According to DFT-r2SCAN, Nb2Ga3 [P4/m] has an atomic volume of 16.2 A^3/atom.
At the DFT-r2SCAN level, Y$_3$RhIr$_2$Zn$_2$In [Amm2, orthorhombic] shows a volume-normalised absorption cross-section of a small spherical particle in water over 400–700 nm of 15 μm²/μm³ and a volume-normalised absorption cross-section of a small spherical particle in water over 700–1350 nm of 4.6 μm²/μm³.
According to DFT-r2SCAN, BiGaAl2O6 [C2/c] has a m$_e$* of 1.50 mₑ.
At the r²SCAN+rVV10 level, LiSrIn$_2$Br$_5$ [Cmc2$_1$, orthorhombic] shows an average partial charge on lithium by Bader partitioning of 0.90 e, an average partial charge on strontium by Bader partitioning of 1.58 e, an average partial charge on indium by Bader partitioning of 0.74 e and an average partial charge on bromine by Bader partitioning of -0.79 e.
At the DFT-r2SCAN level, CoNiAs [Amm2, orthorhombic] shows a ρλ figure of merit along the worst transport axis of 48.6 ×10⁻¹⁶ Ω m².
According to r²SCAN+rVV10, C$_8$H$_{14}$N$_2$O$_9$Sr [C2/c, monoclinic] has an elastic constant C$_{44}$ of 5.3 GPa, an elastic constant C$_{55}$ of 3.0 GPa, an elastic constant C$_{66}$ of 15.8 GPa, an elastic constant C$_{15}$ of 2.6 GPa, an elastic constant C$_{25}$ of 3.4 GPa and an elastic constant C$_{35}$ of 1.5 GPa.
At the DFT-HSE06 level, Tl$_2$Np$_2$TiS$_6$ [C2/m, monoclinic] shows a theoretical bandgap of 0.66 eV.
According to DFT-r2SCAN, gallium(III) fluoride (GaF$_3$) [Pm$\bar{3}$m, cubic] has a nearest-neighbour Ga–F distance of 1.88 Å.